Task: estimate the DFT (r2SCAN) result for LaRuZn3 in P2_1/m.
Answer: g(EF) 0.46 per eV per atom

Task: estimate the DFT (r2SCAN) result for ZrTaMn2Ir2Al2 in P-4m2.
Answer: g(EF) 0.55 per eV per atom

Task: estimate the DFT (r2SCAN) result for PtIn5 in I4/mcm.
Answer: g(EF) 0.18 per eV per atom

Q: What does DFT (r2SCAN) give for LuCoIr2B2 in Cmmm?
A: The g(EF) is 0.27 per eV per atom.